Calculated properties

At the r2SCAN level, Co at the Σ11 [1-10] symmetric tilt grain boundary with (113) boundary plane in fcc Rh (substituting for Rh, 2.78 solute atoms per nm²) shows a nearest-neighbor Co-Rh distance (shortest) of 2.47 Å, a Bader charge qB of the Co impurity of 0.48 e, a normal expansion relative to the clean grain boundary of -0.04 Å and a Co impurity moment of 2.13 Bohr magnetons.